Q: What does r²SCAN+rVV10 give for In$_{37.6}$Ge$_2$O$_{60.4}$ glass (remark: a learned potential made the glass)?
A: The volumetric mass density is 6.784 g/cm³, the E-modulus is 107.948 GPa, the mean cation coordination number is 5.570, the average distance between bonded atoms is 2.146 angstrom and the formation energy E_f is -1.775 eV atom⁻¹.